Simulation summary

monoclinic Ge₂SiN₄ in #11, biaxial ε∥ = +0.8%, (001) plane / HSE06@PBE / calculated bandgap: 4.5 eV